r2SCAN predicts that C substituting for N (site 2 of 4) in InGa3Al2N6 in Pmm2 (1 in 12) has an a of 3.200 Å, a b of 9.720 Å, a c-axis lattice parameter of 4.545 Å, a mean distance between the dopant and its 4 nearest neighbours of 2.001 Å and a relative change in mean atomic volume of 1.056 %.
r2SCAN gives Al3CoSc4 in P4/mmm an a of 3.284 Å and a c-axis lattice parameter of 13.66 Å.
r2SCAN predicts that substitutional Zn on the Hf site in cubic Hf3N4 (x_Zn = 8.33%) has an a of 6.702 Å, a mean distance between the dopant and its 8 nearest neighbours of 2.381 Å and a relative change in mean atomic volume of -0.268 %.
PBEsol gives a thin (110)-oriented layer of Ru2MoHf3 (approximately 11 Å thick) an a of 4.550 Å, a b of 9.798 Å, a ⟨dNN⟩ of 2.733 Å and an out-of-plane distance between the outermost atoms of 9.100 Å.
r2SCAN predicts that Pb substituting for Al in Cu9GaAl2 in P4/mmm (1 in 8) has an a of 3.685 Å, a c-axis lattice parameter of 10.90 Å, a mean distance between the dopant and its 12 nearest neighbours of 2.700 Å and a relative change in mean atomic volume of 2.005 %.
rVV10 gives Sb6Se2Te7 in P1 an a of 4.330 Å, a b of 10.43 Å and a c-axis lattice parameter of 11.46 Å.
PBEsol predicts that NiF3 in R-3 has an a of 4.792 Å, a c-axis lattice parameter of 12.89 Å, a density of 4.498 g cm⁻³, a ⟨dNN⟩ of 1.838 Å and a minimum distance between any two atoms of 1.829 Å.
PBEsol gives Fe substituting for Ni (site 2 of 2) in Ni2CuAl4 in C2/m (25% Fe) an a of 4.111 Å, a b of 4.112 Å, a c-axis lattice parameter of 21.48 Å, a mean distance between the dopant and its 8 nearest neighbours of 2.439 Å and a relative change in mean atomic volume of -0.568 %.
HSE06 predicts that Zn2OS in I-42d has an a of 4.998 Å, a c-axis lattice parameter of 9.896 Å, a density of 4.806 g cm⁻³, a ⟨dNN⟩ of 2.088 Å and a minimum distance between any two atoms of 2.007 Å.
r2SCAN predicts that Ru3Co4Ge2Si2 in P3m1 has an a of 3.951 Å and a c-axis lattice parameter of 10.55 Å.
PBEsol predicts that a thin (100)-oriented layer of W8Nb (approximately 10 Å thick) has an a of 3.166 Å, a b of 9.496 Å, a ⟨dNN⟩ of 2.642 Å and an out-of-plane distance between the outermost atoms of 7.802 Å.
r2SCAN gives Ag2Pd5 in C2/c an a of 12.43 Å, a b of 4.870 Å, a c-axis lattice parameter of 7.216 Å, a density of 11.38 g cm⁻³, a ⟨dNN⟩ of 2.767 Å and an angle β between the conventional lattice vectors a and c of 92.39 degrees.
r2SCAN gives WVGeSi3 in Amm2 an a of 4.522 Å, a b of 4.537 Å and a c-axis lattice parameter of 7.883 Å.
r2SCAN predicts that substitutional O on the N site (site 6 of 7) in TiZr5HfN7 in Cm (substituted fraction x = 1/21) has an a of 5.550 Å, a b of 3.203 Å, a c-axis lattice parameter of 18.43 Å, a mean distance between the dopant and its 6 nearest neighbours of 2.359 Å and a relative change in mean atomic volume of 0.037 %.
r2SCAN predicts that P substituting for Te (site 1 of 3) in Mg2CdTe3 in Cc (1 in 18) has an a of 7.893 Å, a b of 13.71 Å, a c-axis lattice parameter of 7.920 Å, a mean distance between the dopant and its 4 nearest neighbours of 2.509 Å and a relative change in mean atomic volume of -1.707 %.
r2SCAN gives Bi2RuSc6 in P-62m an a of 7.770 Å and a c-axis lattice parameter of 3.990 Å.